Simulation summary

1. O vacancy with added 2 H near the interface of SiO2 on the polar faces of 4H-SiC (model 3), 0.8 Å inside the amorphous SiO$_2$ layer from interface 1, which it forms with the Si face ((0001)) of 4H-SiC: TASK (remark: one site in one model; the same calculation in HSE06 missed its lab check) trap energy E$_T$ − E$_V$ for the +2/0 transition, with E$_V$ of 4H-SiC 0.42 eV